Computed values

## ScTaO<sub>4</sub> (No. 10), neutral point defect V<sub>Sc</sub>, 24-atom cell
LDA results
calculated largest energy gap near the Fermi level: 3.070 eV
calculated gap between the highest occupied and lowest unoccupied levels: 0.000 eV

## LiCrSe<sub>2</sub> (No. 166)
r²SCAN+rVV10 results
magnetic moment per atom: 0.75 μ_B/atom

## Pt5Cu (C2/m), (100) surface, 17.4 Å film
r²SCAN results
surface formation energy: 1.92 J/m2

## YAgZrS<sub>4</sub> (No. 74), neutral point defect H<sub>i</sub>, 28-atom cell
LDA results
calculated largest energy gap near the Fermi level: 0.606 eV
calculated gap between the highest occupied and lowest unoccupied levels: 0.000 eV

## Pd<sub>8</sub>As<sub>2</sub>P (No. 12)
HSE06 results
remark: doubtful: it includes the strain energy of another functional's geometry
formation enthalpy: -0.57 eV per atom

## Sc<sub>4</sub>AgZn<sub>5</sub> (No. 123), neutral point defect Sc<sub>Zn</sub> (site 3 of 3), 40-atom cell
r²SCAN results
average outward displacement of the defect's nearest neighbors: 0.122 Å
largest host-atom relaxation distance: 0.167 Å

## In<sub>4</sub>AlAs<sub>4</sub>Sb (No. 119), point defect Ga<sub>Al</sub>, 1 in 5
r²SCAN results
substitutional energy: 0.41 eV

## In<sub>3</sub>Ga<sub>4</sub>PAs<sub>6</sub> (No. 8), point defect Si<sub>Ga</sub> (site 3 of 4), 1 in 12
HSE06 results
calculated largest energy gap near the Fermi level: 0.247 eV
calculated gap between the highest occupied and lowest unoccupied levels: 0.000 eV